Computed values

h-BN (P63/mmc), N on B's site, at the measured lattice, charge -1, spin 1/2, about Cs symmetry
functional: PBEsol on HSE06 geometries
remark: a lower, rearranged state exists
total spin population on the B atoms: 0.20 electrons
total spin population on the N atoms: 0.80 electrons